Computed values

Formula, Symmetry, Case, Method, Remark, Result
underdense amorphous InGaZnO4 of density 5.24 g/cm³, -, "In atom (bonded to 5 O; 2.74 Å from the defect) at interstitial H (charge +1; as a hydroxyl; nearest metals Zn at 2.6 Å, In at 2.6 Å, In at 2.7 Å, Zn at 2.9 Å and Zn at 3.1 Å)", DFT-r2SCAN, "such values missed their lab check, which had only other elements; a learned potential made the glass", quadrupole coupling C_Q of ¹¹⁵In 250 MHz; field-gradient asymmetry η 0.74
2H-WSe2, P63/mmc, "O on Se's site next to P on Se's site, 2H polytype, at the measured lattice, charge -1, atom: W with 1 O at 2.07 Å, 1 P at 2.44 Å and 4 Se at 2.52 to 2.56 Å, 2.1 Å from the defect", DFT-r2SCAN, -, Bader charge of W (ground state) 1.25 e; change in the Bader charge of W (from the perfect crystal) 0.15 e
Cu, Fm-3m, "randomly placed interstitial O atoms, 12.0 per 100 lattice sites", DFT-PBEsol, -, density 8.63 g/cm³; volume change from the perfect crystal with as many sites (uncertain by 0.5 points or more) 11.4 %
tetragonal (P42/nmc) ZrO2, -, "clamped to the polar phase's (011) plane at -2% biaxial strain, in its own lowest orientation", DFT-PBEsol, not checked against measurements, shortest edge of the pseudocubic cell 5.051 Å; middle edge of the pseudocubic cell 5.051 Å; longest edge of the pseudocubic cell 5.152 Å